DFT results

[r2SCAN meta-GGA] Zn₂CoTi₃ in P4/mmm: unscreened intraband plasma energy = 2.51 eV, minimum Drude plasma frequency over polarization directions = 2.17 eV, lowest plasmon excitation energy = 15.05 eV, absorptance averaged over the solar spectrum in the opaque limit = 47 %, T_vis of a 10 nm film = 22 %, spectral width of the indefinite-permittivity range = 0.00 eV
[r2SCAN meta-GGA] Ni2RuPd in P4/mmm: interband part of Im ε(ω) at a photon energy of 3 eV = 14, interband part of Im ε(ω) at a photon energy of 5 eV = 3.9
[r2SCAN meta-GGA] CuNiCo₂ in P4mm: nearest-neighbour Co–Ni distance = 2.45 Å, smallest cobalt–cobalt separation d_min = 2.46 Å, smallest copper–copper separation d_min = 2.49 Å
[r2SCAN meta-GGA] Sn₄IrNi₃Sr₂ in P4̄m2: Sr-site V_zz = -0.94 ×10²¹ V/m², EFG asymmetry parameter η at the Sr site = 0.41, abs(C_Q) for Sr = 6.95 MHz, highest zero-field quadrupole resonance frequency of the Sr nuclei = 1.14 MHz